At the r2SCAN meta-GGA level, Cr solute in hexagonal B2Zr (#191) (element-rich limits at μi = μi(pure element) or where a vacancy formation energy reaches zero, other compounds neglected) (remark: this method missed its lab check; may not be converged with the cell's size; this route is in doubt) shows a Q (V_Zr mechanism, equilibrium, Zr-rich, from the most stable site) of 10.23 eV and an equilibrium Ea for Zr-vacancy-assisted diffusion from the ground-state site, B-rich of 7.03 eV.

At the optB86b-vdW on r2SCAN geometries level, Ge solute in cubic CZr (#225) (element-rich limits at μi = μi(pure element) or where a vacancy formation energy reaches zero, other compounds neglected) (remark: the same calculation in r2SCAN missed its lab check; this route is in doubt) shows a Q (V_Zr mechanism, equilibrium, Zr-rich, from the most stable site) of 13.86 eV and an equilibrium Ea for Zr-vacancy-assisted diffusion from the ground-state site, C-rich of 10.30 eV.